At the DFT-PBEsol level, a (10-12)-oriented surface of AlHf$_4$N$_3$ (P6$_3$/mmc, No. 194) shows a specific surface energy of 2.19 J/m^2.
According to r2SCAN+rVV10, the (110) surface of Cu2HgSnTeSe3 (Cm) has a specific surface energy of 0.48 J/m^2.